PET-OMAD-S (machine-learned potential) predicts that Pt2ZnSn (#216) (8 GPa) (remark: without LO-TO splitting) has a highest Γ-point phonon frequency of 181 cm^-1. MS2 predicts that rock-salt HfC (#225) (+1% biaxial strain parallel to (110), zero out-of-plane strain) has a D(E) averaged from about 0.2 eV below to about 0.2 eV above E_F of 0.133 states/eV per atom. optB86b-vdW gives Pb3HfTi2O9 (#164) (-1% biaxial strain parallel to (10-10)) a calculated energy band gap of 2.09 eV. MACE-MPA-0 (machine-learned potential) predicts that Ga2Al2N3P (#8) (uniaxial strain ε = +2.4% along [010]) has a cell volume per atom of 13.6 A^3/atom. PBEsol+D3(BJ) gives CdHg3Cl8 (#111) a directional harmonic mean hole mass ⟨1/m_h*⟩⁻¹ of 0.884 m0. GGA-PBE predicts that CoB (#63) (uniaxial strain ε = +2.4% along [100]) has a lowest zone-center optical phonon frequency (negative if imaginary) of 179.1 cm^-1. GGA-PBEsol gives ZrNbCN (#123) (+0.5% biaxial strain parallel to (001)) a lattice parameter along the a axis of 3.222 Å, a cell parameter along the c axis of 4.471 Å, a mass density of 7.520 g/cm^3, an average distance from each atom to its closest neighbor of 2.236 Å, a shortest Nb nearest-neighbour distance of 2.236 Å and a maximum distance from Nb to its first-shell neighbors of 2.278 Å. DFT-LDA gives ScGe2SbS5 (#156) a ΔE_f of -0.81 eV/atom. DFT-LDA gives Lu2GaScS6 (#187) a mass density of 5.029 g/cm^3, an average distance from each atom to its closest neighbor of 2.468 Å, a lattice parameter along the a axis of 4.075 Å, a cell parameter along the c axis of 15.09 Å and an avg. 1NN shell distance (S site) of 2.512 Å. CHGNet 0.3.0 (machine-learned potential) predicts that In3GaSe4 (#121) (-0.5% biaxial strain parallel to (001)) has a strain energy E_s of 0.108 meV/atom and an avg. in-plane stress (+ = tension) of -0.118 GPa. GGA-PBE predicts that MnFe4 (#139) (remark: doubtful) has a cell volume per atom of 11.3 A^3/atom. GGA-PBEsol predicts that In2GaScN4 (#82) has a cell volume per atom of 14.1 A^3/atom.